F-43m phase of InP with Sc-for-In substitution at 6.25% of the In positions (doping level 1.2×10²¹ cm⁻³), periodic array of neutral dopants, at the undoped r2SCAN+rVV10 lattice, no spin-orbit coupling by HSE06 on r²SCAN geometries (remark: not checked against measurements) -> rms electron–impurity matrix element times supercell volume at momentum transfer 1.07 Å⁻¹, 0.81 eV from the band edge 80 eV Å³
rhombohedral (R3m) InGaZnO<sub>4</sub> in which 4% of the Zn is replaced by Si ([Si] = 4.9×10²⁰ cm⁻³), crystal with Ga and Zn in separate layers, periodic array of neutral dopants, at the undoped r2SCAN lattice, site symmetry m, no spin-orbit coupling by TASK on r²SCAN geometries (remark: not checked against measurements) -> rms electron–impurity matrix element times supercell volume at momentum transfer 0.50 Å⁻¹, 0.80 eV from the band edge 61 eV Å³